First-principles data

single PtS2 sheet placed on a single polar sheet of CuGaP2Se6, √3×√3-on-1×1 heterostructure, rotation angle θ = 30°, misfit strain in the polar layer, which is polarized away from the PtS2 on its Cu-free side | rev-vdW-DF2 (remark: not checked against measurements; the polarity is only the starting one, as the polar layer doesn't keep both) | valence band maximum of PtS2 relative to that of the polar layer -0.919 eV | E_VBM(PtS2) − E_vac(below the polar layer) -5.972 eV | conduction band offset of PtS2 relative to the polar layer 0.065 eV | PtS2 CB edge vs. vacuum below the polar layer -4.336 eV
α-aluminium oxide (No. 167), Al-site Be (BeAl), C3-symmetric defect with net charge +2 | PBEsol at r2SCAN's lattice (remark: the ground state's spin is unsure) | average distance between the defect Be atom and 3 neighboring O atoms 1.587 Å
hexagonal hafnium diboride (HfB2) (No. 191), Re diffusion via vacancies, Hf-site substitutional–vacancy pair, vacancy also on the Hf site | r2SCAN | QTAIM charge of Re in the ground-state configuration 0.56 e | m_Re, lowest-energy state 0 μB | ΔV_rel (ground state) -8.9 Å3 | nearest rhenium-boron separation in the lowest-energy state 2.44 Å | nearest rhenium-hafnium separation in the lowest-energy state 3.09 Å
wurtzite Al0.75Sc0.25N alloyed with Ca at 2.08% of the metal sites and O at 2.08% of the non-metal sites, zero stress, one Al35Sc12CaN47O SQS supercell, coherent switching path through the planar layered-hexagonal structure | LDA (remark: not checked against measurements) | ferroelectric switching barrier 88.6 meV per formula unit | energy of the polarization-reversed state with respect to the starting state, for a fixed dopant arrangement 11.4 meV per formula unit | ferroelectric polarization P_s along c, half of the total reversal 2P_s 114.7 μC cm⁻²